Computed values

| crystal | symmetry | case | theory | remark | result |
|---|---|---|---|---|---|
| ordered Mg0.6Zn0.2Cd0.2 | No. 44 | under 2 GPa pressure | DFT-LDA | - | DOS near EF (about ±0.2 eV) 0.302 states/eV per atom |
| Nb2Cu | No. 129 | using the Nb2Au cell parameters | DFT-LDA | - | DOS near EF (about ±0.2 eV) 0.837 states/eV per atom |
| ZrN | No. 160 | - | r2SCAN+SOC | - | DOS near EF (about ±0.2 eV) 0.103 states/eV per atom |
| VAl3 | No. 221 | under 12 GPa pressure | HISS | - | DOS near EF (about ±0.2 eV) 0.365 states/eV per atom; average vF 5.709 10⁵ m/s |
| Rh5Ni | No. 123 | [001] axis strained uniaxially by +2% | r2SCAN meta-GGA | - | DOS near EF (about ±0.2 eV) 1.390 states/eV per atom; elastic strain energy 4.339 meV atom⁻¹; tension-positive uniaxial stress 5.051 GPa |
| BaZnGa2Al | No. 119 | - | HSE03+SOC | - | DOS near EF (about ±0.2 eV) 0.290 states/eV per atom; GH 41.16 GPa; E_VRH 97.84 GPa; C11 101.9 GPa; C12 19.46 GPa; C13 34.94 GPa |
| Mg2EuAs2 | No. 164 | biaxially strained by -0.5% in the (0001) plane | PBEsol+SOC | - | DOS near EF (about ±0.2 eV) 1.025 states/eV per atom; highest spin moment of any atom 6.535 μB; maximum absolute local orbital moment 0.300 μB |
| δ-Al3Ni2 | No. 164 | +1.5% shear, axes [0001] and [11-20] | AM05 | - | DOS near EF (about ±0.2 eV) 0.265 states/eV per atom |
| Ta4GaC2P | No. 187 | - | HSE06 hybrid DFT | - | DOS near EF (about ±0.2 eV) 0.274 states/eV per atom; GH 143.7 GPa; E_VRH 355.8 GPa; C11 387.6 GPa; C12 108.0 GPa; C13 173.6 GPa |
| VIr3 | No. 221 | [001] axis strained uniaxially by -1.5% | HSE06 hybrid DFT | - | DOS near EF (about ±0.2 eV) 0.344 states/eV per atom; average vF 6.573 10⁵ m/s; elastic strain energy 4.591 meV atom⁻¹; tension-positive uniaxial stress -7.356 GPa |
| Zr2As | No. 139 | [001] axis strained uniaxially by -1% | r2SCAN meta-GGA | - | DOS near EF (about ±0.2 eV) 0.574 states/eV per atom; elastic strain energy 1.183 meV atom⁻¹; tension-positive uniaxial stress -2.092 GPa |
| Ta3Nb5Pt2 | Amm2 | +1.2% shear strain between [010] and [100] | HISS | - | DOS near EF (about ±0.2 eV) 0.782 states/eV per atom; elastic strain energy 0.493 meV atom⁻¹; shear stress component 0.563 GPa |
| CsKSbF6 | No. 156 | using the CsKBiF6 cell parameters | r2SCAN meta-GGA | - | DOS near EF (about ±0.2 eV) 0.471 states/eV per atom |
| Mo2Si | I4/mcm | - | DFT-LDA | - | DOS near EF (about ±0.2 eV) 0.776 states/eV per atom |
| Sc3NiCu2 | No. 65 | under 2 GPa pressure | DFT-LDA | - | DOS near EF (about ±0.2 eV) 0.707 states/eV per atom |
| Y3Fe2Zn | No. 123 | - | GGA-PBEsol | doubtful: it relaxed to a cell whose proportions differ from the given one's by over 8% | DOS near EF (about ±0.2 eV) 1.477 states/eV per atom; degree of spin polarisation around EF -59.58 %; GH 28.51 GPa; E_VRH 74.97 GPa; C11 103.4 GPa; C12 46.71 GPa |
| CaCu2Zn2 | No. 139 | - | HSE06 hybrid DFT | - | DOS near EF (about ±0.2 eV) 0.346 states/eV per atom |
| Hf4AsN2S | No. 187 | using the Hf4AuN2S cell parameters | optB88-vdW | - | DOS near EF (about ±0.2 eV) 0.396 states/eV per atom |
| CaMgLaGa | No. 216 | - | GGA-PBEsol | - | DOS near EF (about ±0.2 eV) 0.572 states/eV per atom; average vF 3.511 10⁵ m/s; GH 26.28 GPa; E_VRH 64.83 GPa; C11 60.73 GPa; C12 30.40 GPa |
| SrCuZn2Sn | Imm2 | - | N12 | - | DOS near EF (about ±0.2 eV) 0.455 states/eV per atom |
| TiSeTe | No. 186 | - | MS-B86bl | - | DOS near EF (about ±0.2 eV) 0.386 states/eV per atom |
| ScTiAg4Al2 | No. 123 | - | DFT-LDA | - | DOS near EF (about ±0.2 eV) 0.349 states/eV per atom |
| ScZrZn4Ga2 | No. 187 | - | GGA-PBEsol | - | DOS near EF (about ±0.2 eV) 0.485 states/eV per atom; GH 37.68 GPa; E_VRH 100.1 GPa; C11 150.3 GPa; C12 98.94 GPa; C13 58.31 GPa |
| ordered TaNbGe0.5Si0.5 | No. 99 | - | SCAN | - | DOS near EF (about ±0.2 eV) 0.481 states/eV per atom |